Q: What does r²SCAN give for Tb2Co2I (space group P63/mmc)?
A: The intensity reflection coefficient at 450 nm is 41 %, the intensity reflection coefficient at 550 nm is 44 %, the intensity reflection coefficient at 633 nm is 42 % and the intensity reflection coefficient at 650 nm is 41 %.